DFT results

When an adlayer of NH2 on Ru(10-15) (1.35 nm² cell) is calculated with rev-vdW-DF2, the ΔEf per adsorbate at 13.3 nm^-2 vs. NH3(g) and H2(g), mean is -0.33 eV and the ΔEf per adsorbate at 14.8 nm^-2 vs. NH3(g) and H2(g), mean is -0.17 eV.
When an atomic O adlayer on Si-terminated C49-TiSi2(021) (a < c < b) (lateral cell area: 1.36 nm²) is calculated with r2SCAN+rVV10//rev-vdW-DF2 (remark: not checked against measurements; the surface itself rearranges; lies above a mixture of thinner and denser layers in rev-vdW-DF2), the average formation energy per adsorbate at a coverage of 9.6 nm⁻², relative to gas-phase O2 is -3.73 eV and the average formation energy per adsorbate at a coverage of 11.1 nm⁻², relative to gas-phase O2 is -3.75 eV.
We ran RPBE//rev-vdW-DF2 on an overlayer of atomic oxygen on the Sc/Si-terminated (010) surface of ScSi (lattice parameters c < a < b) (lateral cell area: 1.16 nm²) (remark: not checked against measurements; the surface itself rearranges; the program warned about an electronic state; may be far too high, as forms that rebuild the surface were set aside) and found that its average formation energy per adsorbate at a coverage of 15.5 nm⁻², relative to gas-phase O2 is -3.67 eV.
We ran optB88-vdW//rev-vdW-DF2 on an adlayer of N(CH3)2 on Al-terminated θ-CuAl2(001) (1.46 nm² cell) (remark: not checked against measurements) and found that its integral formation energy per adsorbate at 0.7 nm⁻² coverage, vs. CH4(g), NH3(g) and H2(g) is 0.76 eV, its integral formation energy per adsorbate at 1.4 nm⁻² coverage, vs. CH4(g), NH3(g) and H2(g) is 0.77 eV, its integral formation energy per adsorbate at 2.1 nm⁻² coverage, vs. CH4(g), NH3(g) and H2(g) is 0.77 eV, its integral formation energy per adsorbate at 2.7 nm⁻² coverage, vs. CH4(g), NH3(g) and H2(g) is 0.79 eV, its integral formation energy per adsorbate at 3.4 nm⁻² coverage, vs. CH4(g), NH3(g) and H2(g) is 0.80 eV and its integral formation energy per adsorbate at 4.1 nm⁻² coverage, vs. CH4(g), NH3(g) and H2(g) is 0.83 eV.